r2SCAN molecular dynamics run on Si(100)-(2×1), with one Br on each dimer atom, one impact of a neutral 25 eV Ar atom, incident along the normal, aimed at a point 0.1 Å from the highest atom, which is Br, on a line that passes 0.10 Å from Br 2.1 Å above the top and 0.70 Å from Si at the top, slab at 0 K, depths below the host's highest atom, negative above it (remark: one trajectory, not a mean) finished: E_kin,proj(t = 1.2 fs) = 25.01 eV, E_kin,proj(t = 7.1 fs) = 24.98 eV, E_kin,proj(t = 13 fs) = 24.33 eV, E_kin,proj(t = 19.2 fs) = 19.43 eV, E_kin,proj(t = 26.8 fs) = 1.68 eV, E_kin,proj(t = 33.9 fs) = 2.35 eV
r2SCAN molecular dynamics run on clean W(100), one impact of a neutral 25 eV He atom, incident along the normal, on a line that passes 1.65 Å from W at the top and 1.80 Å from W at the top, slab at 0 K, depths below the host's highest atom, negative above it (remark: one trajectory, not a mean) finished: E_kin,proj(t = 0.4 fs) = 24.93 eV, E_kin,proj(t = 2.3 fs) = 24.74 eV, E_kin,proj(t = 4.1 fs) = 24.28 eV, E_kin,proj(t = 6.1 fs) = 23.24 eV, E_kin,proj(t = 8 fs) = 21.06 eV, E_kin,proj(t = 10.1 fs) = 17.27 eV
r2SCAN molecular dynamics run on bare Pt(111), one impact of a neutral 6.8 eV Xe atom, incident at 45° from the normal, on a line that passes 1.61 Å from Pt at the top and 0.84 Å from Pt at the top, slab at 0 K, depths below the host's highest atom, negative above it (remark: one trajectory, not a mean) finished: E_kin,proj(t = 1.3 fs) = 6.86 eV, E_kin,proj(t = 24 fs) = 6.90 eV, E_kin,proj(t = 44.4 fs) = 6.91 eV, E_kin,proj(t = 64.9 fs) = 6.83 eV, E_kin,proj(t = 85.6 fs) = 6.30 eV, E_kin,proj(t = 108.6 fs) = 4.05 eV